Formula  Space group  Case  Theory  Remark  Result
Cr$_2$SiO$_4$ (010)  No. 70  terminated by CrO$_2$ over Si, from the bulk band edges  r²SCAN+U  -  electron affinity (EA) 3.3 eV
B2 CoTi (111)  No. 221  terminated by a half-occupied layer of Co over Ti  r2SCAN  -  out-of-plane displacement of outer cobalt atoms (positive away from the slab centre) -0.51 Å
SnBa$_2$Te$_2$S$_2$ (100)  No. 11  terminated by Te over Te and Sn  r²SCAN+rVV10  -  surface energy per unit area 0.5 J/m²
α-GaN  -  Se-for-N substitution  DD-RSH-CAM  further charges may be stable  (+/0) thermodynamic transition level above the valence band edge 3.60 eV; (+/0) thermodynamic transition level below the conduction band edge 0.03 eV
VK$_3$O$_3$S  No. 11  N-for-O substitution, reduced coordinates (0.69, 0.25, 0.52), position 2e  r²SCAN with HSE06 band edges  further charges may be stable  (0/-) thermodynamic transition level above the valence band edge 1.80 eV; (0/-) thermodynamic transition level below the conduction band edge 2.53 eV
Sr$_3$B$_6$O$_{11}$F$_2$  No. 4  La-for-Sr substitution, on the 2a site, fractional coordinates 0.45, 0.16, 0.95  r²SCAN with HSE06 band edges  -  (+/0) thermodynamic transition level above the valence band edge 5.71 eV; (+/0) thermodynamic transition level below the conduction band edge 1.53 eV; (0/-) thermodynamic transition level above the valence band edge 5.92 eV; (0/-) thermodynamic transition level below the conduction band edge 1.32 eV
α-quartz GeO$_2$  -  migration of the vanadium interstitial, 2+ charge state, unpaired electrons: 3  RPA+ on r²SCAN's orbitals  this method missed its lab check  [0 0 1] migration barrier 0.27 eV
IrPbAg$_2$Br$_8$  No. 10  -  r²SCAN+rVV10  -  μ$_{0M}$ 0.013 T; P(E$_F$) -12 %
Sn$_{0.25}$Ni$_{0.75}$O  No. 1  randomly mixed alloy  r²SCAN+U  The cell didn't keep the structure that is given, since its atoms moved up to 2.6 Å from their sites and it was strained by 18%, so its values are those of a distorted form  mixing enthalpy 20.1 meV/atom; interaction parameter of mixing Ω$_{mix}$ 0.215 eV per shared site; density ρ 6.67 g cm⁻³; relative volume deviation from Vegard's law 11.2 %
2H-MoS2  P63/mmc  As on S's site, in the growth that favours it most  r²SCAN+rVV10 with HSE06 band edges  -  defect formation energy at mid-gap 0.32 eV
VHSe2  R3m  -  r²SCAN+rVV10  -  layer thickness between outermost atomic planes 3.35 Å; monolayer strain on release from the crystal 0.0 %; interlayer d-spacing of the bulk 6.63 Å; shortest interlayer contact distance d$_{min}$ 3.77 Å
Si-I  -  substitutional Ga neighboring substitutional N  r2SCAN  -  pair binding energy (Ga$_{Si}^{-}$ + N$_{Si}^{+}$ ⇌ (Ga$_{Si}$-N$_{Si}$)$^{0}$, > 0 is attractive) 1.23 eV
MnNa$_2$P$_2$O$_7$ (01$\bar{1}$)  No. 2  terminated by NaO over O, from the bulk band edges  r²SCAN+U  -  ionization potential (IP) 5.9 eV
SnHf$_3$Sr$_4$O$_{12}$  No. 2  Li-for-Sr substitution, Wyck. 2i, x/a = 0.01, y/b = 0.52, z/c = 0.25  DD-RSH-CAM  -  (+/0) thermodynamic transition level above the valence band edge 1.60 eV; (+/0) thermodynamic transition level below the conduction band edge 5.67 eV; (0/-) thermodynamic transition level above the valence band edge 1.89 eV; (0/-) thermodynamic transition level below the conduction band edge 5.37 eV
Co$_2$Fe$_{0.25}$Ta$_{0.75}$Ga  No. 225  randomly mixed alloy  r2SCAN  -  volume 13 Å³/atom
antiferroelectric NaCN  Pmmn  (010) surface, ending in NaCN over NaCN, from the bulk band edges  HSE06  -  electron affinity (EA) 0.9 eV